Simulation summary

Calculations on a V_O filled by one H in amorphous In-Zn-O, In:Zn = 1:3 (charge 0, H coordinated by Zn at 1.62 Å and In at 1.98 Å, nearest-neighbour O of H at 2.52 Å) with r²SCAN (remark: a learned potential made the glass) yield a net Bader charge of H of -0.45 e.

Calculations on an O vacancy holding one H in amorphous In-Ga oxide (In:Ga = 1:2) (charge 0, with H bonded to Ga at 1.58 Å, and 2.69 Å from the nearest O) with r²SCAN (remark: a learned potential made the glass) yield a net Bader charge of H of -0.42 e.

With r²SCAN, we obtain for V_O filled by one H in low-density amorphous InGaZnO4 (mass density 5.53 g/cm³) (charge 0, H coordinated by Zn at 1.60 Å and In at 2.01 Å, nearest-neighbour O of H at 2.81 Å) (remark: a learned potential made the glass) a net Bader charge of H of -0.36 e.

With r²SCAN, we obtain for cleavage through a sheet of interstitial H in the (0001) plane of Ru (ruthenium metal) (No. 194) (H coverage 3.95 atoms nm⁻² or 1 per 4 primitive 1×1 cells of the plane, no net cell charge, cut through a 2.13 Å interlayer gap, H embedded in the bulk before separation) a H Bader charge of -0.22 e, a minimum H-Ru distance of 1.935 angstrom and an expansion perpendicular to the sheet of -0.02 angstrom.

With r²SCAN, we obtain for H trapped at a vacancy of Ir in IrO2 (iridium dioxide) (No. 136) (nearest neighbors of H: 1 O) a H Bader charge of 0.71 e and a QTAIM atomic basin volume of H of 1.5 Å³.

Calculations on cleavage through a sheet of interstitial H in the (110) plane of Mo (molybdenum) (No. 229) (hydrogen sheet concentration 3.56/nm², equivalent to 1 in every 4 primitive planar cells, neutral supercell, split at an interlayer distance of 2.23 Å and then relaxed, H on the exposed face) with r²SCAN yield a H Bader charge of -0.50 e, a minimum H-Mo distance of 1.947 angstrom and a vertical position of H with respect to the outermost host atom (positive outward) of 1.05 angstrom.

With r²SCAN, we obtain for interstitial H at the antiphase boundary on (110) in GaSb (gallium antimonide) (No. 216) (defect charge of +1) a Bader charge of H at the lowest-energy site in the fault of -0.45 e, a distance between hydrogen and its closest atom at the energetically most favorable site in the fault of 1.671 angstrom, a Bader charge on H in the bulk-like region far from the fault of -0.38 e and a distance between H and its closest neighboring atom, far from the fault of 1.77 angstrom.

With r²SCAN, we obtain for H trapped at a vacancy of Mo in MoN (Pnma) (H next to 1 N) a H Bader charge of 0.46 e and a QTAIM atomic basin volume of H of 2.2 Å³.